LDA gives Sn substituting for As (site 2 of 6) in In6GaPAs6 (Cm) (1 in 18) (remark: doubtful) a total spin magnetic moment of the cell of 0.001 μ_B and a largest atomic spin magnetic moment of 0.000 μ_B. HSE06 gives S replacing Cl (site 2 of 4) in GaAlCl4 (P2_1/c, no. 14) (1 in 16) a calculated maximum gap around the Fermi energy of 2.553 eV, a calculated E_gap (HOMO-LUMO) of 1.538 eV and a total spin magnetic moment of the cell of 1 μ_B. PBEsol+D3(BJ) predicts that BaH2O7Cl2 (C2/c, no. 15) has a calculated maximum gap around the Fermi energy of 5.362 eV and a calculated E_gap (HOMO-LUMO) of 5.362 eV. LDA predicts that Bi replacing Y (site 2 of 2) in Y2MnSnO6 (R3, no. 146) (1 in 8) has a total spin magnetic moment of the cell of 20 μ_B and a largest atomic spin magnetic moment of 4.710 μ_B. HSE06 predicts that I replacing S (site 4 of 4) in 8H-ZnS (P6_3mc, no. 186) (12.5% I) has a calculated maximum gap around the Fermi energy of 1.360 eV and a calculated E_gap (HOMO-LUMO) of 0.000 eV. When undoped ZnS (8H, P63mc) is measured, the band gap is 3.83 eV. HSE06 gives a (110) slab of Rb3TaSe2Po2 (Fmm2, no. 42) (12.7 Å film) an average nearest-neighbor distance ⟨d_NN⟩ of 2.866 Å, a separation of the film's two opposite outermost atomic planes of 11.60 Å and a shortest interatomic distance of 2.355 Å. PBEsol+DMFT predicts that CoPtNi3 (I4mm, no. 107) has a calculated bandgap of 0.00 eV. HSE06 predicts that a (010) slab of Ag5Cu (Amm2, no. 38) (8.4 Å film) has a density of electronic states g(E) within roughly 0.2 eV on either side of the Fermi level of 0.253 states/eV per atom.